Simulation summary

KAlBr<sub>4</sub> (potassium tetrabromoaluminate) (space group I4<sub>1</sub>/a) by r2SCAN+rVV10 -> magnetic moment per atom 0.00 μB per atom
CsRbBr5Cl (space group Pmn21) by DD-RSH-CAM with spin-orbit coupling -> calculated E<sub>gap</sub> 4.73 eV
Li<sub>4</sub>Rh (space group I4/mmm) by r2SCAN -> cell volume per atom 14.3 A^3/atom
Hf3Ti3CoIn2 (space group P-62m) by r2SCAN -> magnetic moment per atom 0.00 μB per atom
RbFeSe<sub>2</sub> (space group C2/c) by r2SCAN+rVV10 -> largest local moment 3.33 Bohr magnetons, magnetization 0.00 T [experiment: ordered moment = 2.66 μB (for Fe, moment perpendicular to chain)]
tellurite (tellurium(IV) oxide) by a calculation of effective masses (r2SCAN on HSE06's structure, without spin-orbit coupling) -> magnitude of the exchange splitting of the valence band edge 0.00 eV
BaPb<sub>2</sub>V<sub>2</sub>O<sub>8</sub> (space group R-3m) by r2SCAN -> heat of formation -2.42 eV per atom
Li<sub>2</sub>B<sub>3</sub>N<sub>3</sub>Br<sub>2</sub> (space group P321) by HSE06 -> calculated E<sub>gap</sub> 4.96 eV
KBiS<sub>2</sub> (potassium bismuth disulfide) (space group C2/c) by r2SCAN+rVV10 -> hole effective mass in the heaviest direction 3.31 m0, energy separation to the next band at the valence band maximum 0.34 eV, smallest vertical gap to the next band up among states near the conduction band edge 0.00 eV, minimum VB1–VB2 splitting over states near the VBM 0.26 eV, mean effective mass m* of the heavier charge carrier 1.25 m0
B2 IrAl by r2SCAN -> D<sub>calc</sub> 13.54 g/cm³, E<sub>compound</sub> − E<sub>competing</sub> phases -127 meV/atom, N(E<sub>F</sub>) 0.19 per eV per atom [experiment: density = 13.709 g/cm³ (X-ray)]
clinopyroxene CaZnGe<sub>2</sub>O<sub>6</sub> by HSE06 -> calculated direct gap E<sub>g</sub>^dir 4.64 eV
Li<sub>3</sub>Pt<sub>2</sub>Sb<sub>2</sub> (space group P-4m2) by r2SCAN -> heat of formation -0.71 eV per atom
palmierite-type strontium orthovanadate by r2SCAN -> heat of formation -3.12 eV per atom
BaNb2O6 (space group P-31m) by r2SCAN -> D<sub>calc</sub> 4.95 g/cm³, E<sub>compound</sub> − E<sub>competing</sub> phases 16 meV/atom, cohesive energy per atom 6.65 eV per atom [experiment: BaNb2O6 (orthorhombic): density = 5.44 g/cm³ (298 K)]
LiTaOF<sub>4</sub> (space group Imm2) by PBE0 -> magnetic moment per atom 0.00 μB per atom
Na2TaAsO6 (space group Fm-3m) by r2SCAN -> magnetic moment per atom 0.00 μB per atom
CsAgHg<sub>3</sub>O<sub>4</sub> (space group P-42m), temperature: 300 by r2SCAN -> r2SCAN BTE 4ph share of heat-carrying phonon scattering at room temperature 22 %, phonon mean free path at which the normalized cumulative κ<sub>L</sub> reaches 0.5 (BTE with r2SCAN, T = 300 K) 4.6 nm
KNi<sub>3</sub>InS<sub>2</sub> (space group R-3m) by r2SCAN -> largest local moment 0.30 Bohr magnetons, magnetization 0.00 T, abs((N_↑ − N_↓)/(N_↑ + N_↓)) at E<sub>F</sub> 29 %, magnetic energy difference ΔE = E<sub>other</sub> − E<sub>FM</sub> (lowest-energy other order) 9 meV per magnetic atom
Sm<sub>2</sub>LuV<sub>3</sub>O<sub>12</sub> (space group I4<sub>1</sub>/a) by r2SCAN -> static relative permittivity 15.5
Cs2AgPSe4 (space group C2) by DD-r2SCANH with spin-orbit coupling -> calculated E<sub>gap</sub> 3.31 eV
TlCuZrTe3 (space group P21/m) by r2SCAN -> magnetic moment per atom 0.00 μB per atom
huntite-type holmium aluminium borate by r2SCAN, of the electrons alone, at long wavelengths -> refr. index 1.754, birefringence Δn 0.073
IrBeSi (space group P4/nmm) by a learned potential, which relaxed it where DFT didn't -> relaxed volume (MLIP only) 12.04 A^3/atom, MLIP formation energy of the MLIP-relaxed structure -0.420 eV per atom, MLIP hull distance at the MLIP-optimized geometry 157 meV/atom
PdBe2 (space group I4/mmm) by r2SCAN -> D<sub>calc</sub> 6.66 g/cm³, E<sub>compound</sub> − E<sub>competing</sub> phases 94 meV/atom, N(E<sub>F</sub>) 0.31 per eV per atom
BaCdSi (space group Imma) by r2SCAN+rVV10 -> calculated E<sub>gap</sub> 0.00 eV
ZrNCl (zirconium chloronitride) (space group R-3m) by a calculation of effective masses (r2SCAN on HSE06+D3's structure, without spin-orbit coupling) -> lightest principal electron mass 0.53 m0, electron DOS mass 2.95 m0, energy separation to the next conduction band at the CBM 1.16 eV, smallest vertical gap to the next band up among states near the conduction band edge 1.12 eV, ⟨m<sub>h</sub>*⟩ 1.01 m0, hole effective mass in the lightest direction 0.92 m0
CHF (space group Amm2) by HSE06 -> calculated direct gap E<sub>g</sub>^dir 7.93 eV
Ac<sub>2</sub>AgGa<sub>7</sub> (space group P-4m2) by PBEsol with the coupling to phonons -> Sommerfeld constant γ 6.64 mJ/(mol K²)
CaNbOF<sub>5</sub> (space group I4mm) by r2SCAN -> magnetic moment per atom 0.00 μB per atom
ordered AuBr<sub>0.5</sub>Cl<sub>0.5</sub> (space group P4<sub>2</sub>cm) by r2SCAN+rVV10 -> magnetic moment per atom 0.00 μB per atom
cubic zinc monoselenide by r2SCAN -> r2SCAN high-frequency relative permittivity 6.41 [experiment: electronic permittivity = 5.75 (286 K)]
SrIn<sub>3</sub>Pb (space group I-4m2) by PBEsol -> heat of formation -0.24 eV per atom